Calculated properties

O_i point defect near the interface of a-Hf₀.₅Zr₀.₅O₂ on a-SiO₂, 4.0 Å into the amorphous Hf0.5Zr0.5O2 from interface 1, bonded to 3 Hf + 1 O at charge +2, bonded to 1 Hf + 1 Si at charge -2 by r2SCAN (remark: one site in one model; a metastable level in HSE06; the glass itself may hold the carrier; includes a wider rearrangement of the stack; the defect moves or rebonds away from this site; not converged with the cell's size; its depth differs with its charge; the same calculation in HSE06 missed its lab check) => transition level above valence band of amorphous Hf0.5Zr0.5O2 (0/-1) 0.97 eV
missing O atom near the interface of amorphous Y₂O₃ with amorphous SiO₂, 0.7 Å into the amorphous Y2O3 from interface 1, total charge 0, reaction: the O vacancy + H2 → 2 H on its cations by HISS (remark: one path at one site in one model; the H2 is bound to the site; not checked against measurements) => forward barrier 0.10 eV, reverse barrier 1.50 eV, reaction energy (final less initial state) -1.40 eV